Simulation summary

## HfO2 (P21/c), baddeleyite structure, axes a < b < c, β = 100°, in uniaxial strain normal to (001), lateral lattice held
r2SCAN meta-GGA results
remark: not checked against measurements
ideal strength under uniaxial strain (first maximum of the true stress): 17.3 GPa
engineering strain corresponding to the ideal tensile strength: 6.8 %
ideal-strength-to-longitudinal-modulus ratio (σ_ideal/M): 0.061

## gas-phase reaction HfCl2(NMe2)2 → HfCl2(NMe2) + NMe2
a collision-limit estimate on ωB97M(2)//PBE0-D3(BJ) results
remark: not checked against measurements
log10 of an upper bound on the high-pressure rate constant in s⁻¹ at 200 °C: -25.3
log10 of an upper bound on the high-pressure rate constant in s⁻¹ at 300 °C: -17.5
log10 of an upper bound on the high-pressure rate constant in s⁻¹ at 400 °C: -12.1

## cubic molybdenum (Im-3m, No. 229)
PBEsol + non-self-consistent spin-orbit coupling on rescaled r²SCAN geometries results
remark: not checked against measurements
bulk ballistic conductance per unit area along [111] at 300 K: 1.28 ×10¹⁵ S/m²

## Ir(111), with a quarter layer of O in fcc hollows (2×2), surface Ir atom (bonded to 9 Ir, and to S of the adsorbate; 1.2 Å below the adsorbate-free surface's top heavy atom) beside intact adsorbed COS, coverage 0.98 per nm²
RPBE ΔSCF on r²SCAN+rVV10 geometries results
remark: its lab check passed, but had no case like this; at best metastable, as a reacted form is lower
Ir 4f7/2 BE (vs. E_F, one-point calibration to experiment): 60.48 eV
XPS chemical shift of Ir 4f7/2 from the substrate component: -0.33 eV

## wurtzite Al0.83Sc0.17N with La on 8.33% of the cation sites, stress-free, one quasi-random Al36Sc8La4N48 cell
GGA-PBEsol results
longitudinal acoustic velocity along c (open circuit): 8.46 km/s

## bare W(110), reaction Hf(NMe2)4 → C8H23HfN4* + H* (by C-H scission; Hf(NMe2)4 = tetrakis(dimethylamido)hafnium) at a full inhibitor layer of butanoic acid (bound by nPrCOOH → C4H7O* + O* + ½ H2; 4.0 per nm²), 1.48 nm² cell, gas at 10 Pa
transition-state theory on r²SCAN+rVV10 results
remark: not checked against measurements; a product has no bond to the surface, and might desorb; an unconfirmed saddle; assumes that the H is carried off; with estimated vibrations
log10 of the net rate per site in s⁻¹ at 150 °C, ignoring competing reactions: -4.1
log10 of the net rate per site in s⁻¹ at 250 °C, ignoring competing reactions: -4.6
log10 of the net rate per site in s⁻¹ at 350 °C, ignoring competing reactions: -4.9

## amorphous Si2N2O surface terminated with 1.7 NH2, 3.4 OH and 3.4 NH groups per nm², reaction MoF6 → MoF5* + F* (opening one of the surface's Si-N bonds), 1.18 nm² cell
HSE06-D3(BJ)//r²SCAN+rVV10 results
remark: r2SCAN+rVV10 missed its lab check on barriers; a higher saddle may lie on the way; includes a surface proton's move; its edge-sharing tetrahedra may be unusually reactive; one patch of a glass that a learned potential made; the slab has a lower form
ΔE‡ (from the adsorbed state): 1.68 eV

## elementary step *NH → *H + *N on the Al-terminated (100) surface of RuAl
harmonic transition-state theory on rev-vdW-DF2 results
remark: this method missed its lab check on barriers
log10 k_f(200 °C) in s⁻¹: -2.3
log10 k_f(300 °C) in s⁻¹: 0.4
log10 k_f(400 °C) in s⁻¹: 2.3
log10(k_rev/s⁻¹) at 300 °C, per site at unit coverages: 1.7

## (OH + H)/Si(100)-(2×1) (one pair per dimer, all OH on one side of the row, then OH → Cl at 1.7 nm⁻²), recoil ejection of Cl from the surface, kick along the outward normal to the Cl atom, which has 1 Cl-Si bond to the surface and lies 0.10 Å below the highest atom, 1.18 nm² cell at 0 K
r2SCAN meta-GGA results
remark: Bader's method divides the host's own bonds unreliably
pre-recoil average Bader net charge of the silicon atoms bonded to it: 0.50 e

## a shorted capacitor of polar (Pca21) HfO2 (001) between Rh(111) electrodes, 8 cation planes thick, fcc Rh strained to fit the film, abrupt single-domain model, polarization counted from cubic fluorite
r²SCAN+rVV10 results
remark: not checked against measurements; the electrode is strained by up to 5.8%
zero-field OOP polarization of the mid-film geometry (ref. cubic fluorite): 60.4 μC cm⁻²
electric displacement D at the film center: 61.5 μC cm⁻²
mid-film strain along the film normal, referenced to bulk with identical in-plane lattice constants: -0.3 %

## amorphous SiO2 with 4.1 OH per nm², reaction O-H* + Hf(NEtMe)4 → O-Hf(NEtMe)3* + HNEtMe (first ligand exchange), 1.45 nm² cell
r²SCAN+rVV10 results
remark: one patch of a glass that a learned potential made
Bader charge of the reacting O atom at the transition state: -1.56 e
Bader charge of the reacting H atom at the transition state: 0.56 e
Bader charge of the reacting Hf atom at the transition state: 2.40 e
Bader charge of the reacting N atom at the transition state: -1.26 e

## the aqueous cleavage of the Ge-Si bond of GeH2(SiH3)-SiH3 (a cluster model of SiGe) by acid hydrolysis with H3O⁺, 3 further explicit waters, etchant at 1 mol/L, direct path with no adduct
LC-ωPBE-D3(BJ)/SMD//B3LYP-D4 results
remark: this method missed its lab check; the change with temperature is unreliable; ωB97M-V's barriers for Ge and SiGe are far above those from measured etch rates
log10 of the per-bond transition state theory rate in s⁻¹ at 80 °C in 1 M etchant: -19.8
log10 of the per-bond transition state theory rate in s⁻¹ at 160 °C in 1 M etchant: -15.4

## 1,3-dimethylimidazol-2-ylidene adsorbed on hydroxylated α-Al2O3(0001), with 15.3 bridging OH per nm², coverage 0.73 per nm², intact
RPBE-D3//r²SCAN+rVV10 results
remark: not checked against measurements
energy of adsorption, negative when adsorption is favorable: -0.91 eV

## phosphosilicate glass with one P to eight Si (modelled as Si32P4O74), reaction P=O + HF → P(F)-OH of one molecule with one P=O bond, mean over 3 typical bonds
r²SCAN+rVV10 results
remark: this method missed its lab check on reaction energies; the glass is a bond-switching model
Δ_rE relative to the infinitely separated molecule and glass, negative if exoergic: -0.03 eV

## pristine (010) facet of Pnma NiSi (smallest lattice constant b), Cl atom (bonded to Si of the surface) of reacted SiH2Cl2 (split into ClH2Si (on Ni and Si) and Cl (on Si)), coverage 0.89 per nm²
RPBE ΔSCF on r²SCAN+rVV10 geometries results
remark: not checked against measurements; the thin slab distorts; the surface is metastable, as it has a lower form; other products may be lower
Cl 2p3/2 CLS vs. Si-bonded Cl in gas-phase SiH2Cl2 (WF of the adsorbate-free surface added): -3.08 eV

## Rh/o-Hf0.5Zr0.5O2/Rh stack in short circuit ((001)-oriented Pca2_1 film, (110)-oriented metal), 8 cation planes thick, ordered alloy, fcc Rh strained to fit the film, abrupt single-domain model, polarization counted from cubic fluorite, polarized from bottom to top, with one O vacancy in the outermost layer at the top interface, one per 79 Å², neutral cell, planes counted from the interface that the polarization points away from
r²SCAN+rVV10 results
remark: not checked against measurements
average cation Bader charge in cation layer 7: 2.66 e
average cation Bader charge in cation layer 8: 2.39 e

## substitutional N on the O site in amorphous In-Ga-O (In:Ga = 1:1), at an O site originally bonded to Ga at 1.85 Å, Ga at 1.88 Å, Ga at 2.04 Å, Fermi level at the conduction band minimum, against ½N2 and ½O2
DD-PBE0 results
remark: a learned potential made the glass; not checked against measurements, and a related check on crystals missed; a single hole may be bound too weakly; one site in one model
E_f (q = 0): 4.60 eV

## amorphous ternary oxide containing indium and zinc in a mole ratio of 1 to 5, O atom (bonded to 4 Zn; to 5 Zn without the defect; 2.96 Å from the defect) at an O vacancy (charge 0; the missing O was bonded to 4 Zn; nearest metals Zn at 1.4 Å, Zn at 1.7 Å, Zn at 2.1 Å, Zn at 2.5 Å and Zn at 3.6 Å)
LAK on r²SCAN geometries results
remark: such values missed their lab check; a learned potential made the glass
¹⁷O quadrupole coupling C_Q (eQV_zz/h): 1.52 MHz

## amorphous ternary oxide containing gallium and zinc in a mole ratio of 1 to 1, Zn atom (neighbours O at 1.88, 1.98 and 2.01 Å; H at 1.61 Å; nearest metal Zn at 3.15 Å; 1.61 Å from the defect) at an O vacancy holding one H (charge +1; as H on metal; the missing O was bonded to 1 Ga and 3 Zn; nearest metals Zn at 1.7 Å, Zn at 1.8 Å, Zn at 2.6 Å, Ga at 3.2 Å and Ga at 3.2 Å)
LAK on r²SCAN geometries results
remark: such values missed their lab check; a learned potential made the glass; includes a lasting rearrangement of the glass
C_Q(⁶⁷Zn): 23.1 MHz
quadrupolar asymmetry: 0.42

## loss of H⁺ from the CH3N4⁺ cation to give neutral CH2N4 in water, ligand, in any protonation state: tetrazolate
r²SCAN-D4/SMD//B3LYP-D4 with 12 explicit outer waters results
remark: the method's mean absolute error on like measurements is 2.0 log units
acid ionization constant (pK_a) at 25 °C: -2.7

## clean Cu(111) compared with amorphous HfO2 with an OH density of 6.7 nm⁻², initial uptake of HfI4 after the inhibitor trimethoxy(propyl)silane (100 Pa; a full layer wherever it stays), precursor at 10 Pa
transition-state theory on r²SCAN+rVV10 (no better than guessing on published processes) results
remark: this method missed its lab check on sticking probabilities; first steps on ideal surfaces, not a film's selectivity; one patch of a glass that a learned potential made; this approach missed its lab check on selectivity
log10 of the uptake rate ratio of Cu(111) to HfO2 at 150 °C: 7.7

## amorphous InGaZnO4 (cooled at 270 K/ps), In atom (neighbours O at 2.04, 2.09, 2.10, 2.18 and 2.26 Å; nearest metal In at 3.13 Å; 4.93 Å from the defect) at an O vacancy (charge +1; the missing O was bonded to 2 Ga and 1 Zn; nearest metals Ga at 1.8 Å, Ga at 2.0 Å, Zn at 2.5 Å, Zn at 3.1 Å and In at 3.3 Å)
r2SCAN meta-GGA results
remark: not checked against measurements; a learned potential made the glass; this method's Ga and In couplings were 30 to 70% too small in two measured radicals; the isotropic part lacks core polarization; this form is never the stable one in HSE06
isotropic hyperfine parameter a for In-115: 75.3 MHz
¹¹⁵In hyperfine coupling tensor principal component (smallest in magnitude): 72.7 MHz
A_mid(¹¹⁵In) (hyperfine principal value of intermediate magnitude): 73.1 MHz
¹¹⁵In hyperfine interaction along the principal axis of strongest coupling: 80.2 MHz

## Ge(100)-(2×1), with one F on each dimer atom, etch step (*Ge)GeF3 + HF(g) → *GeH + GeF4(g) (HF breaking the last Ge-Ge back bond; once the site has reacted with 2 F2), 1.28 nm² cell
r²SCAN+rVV10 results
Ge-F distance at the transition state (a bond that the reaction forms): 1.88 Å
Ge-H distance at the transition state (a bond that the reaction forms): 1.81 Å
fluorine–hydrogen separation in the transition state for the bond that breaks: 1.21 Å
TS bond distance of the Ge–Ge bond cleaved in the reaction: 2.89 Å
TS imaginary frequency (lower bound): 940 cm-1

## amorphous WO3 with 4.1 OH/nm² (model of the native oxide on W), reaction O-[C3H9Si]* + HfCl4 → O-HfCl3* + [C3H9Si]Cl at a full inhibitor layer of (dimethylamino)trimethylsilane (bound by SiMe3(NMe2) + H* → SiC3H9* + C2H7N; 2.7 per nm²), less one molecule per cell,, 1.46 nm² cell, gas at 10 Pa
transition-state theory on rev-vdW-DF2//r²SCAN+rVV10 results
remark: not checked against measurements; one patch of a glass that a learned potential made; with estimated vibrations
log10 of the net rate per site in s⁻¹ at 150 °C, ignoring competing reactions: -14.1
log10 of the net rate per site in s⁻¹ at 250 °C, ignoring competing reactions: -11.6
log10 of the net rate per site in s⁻¹ at 350 °C, ignoring competing reactions: -9.8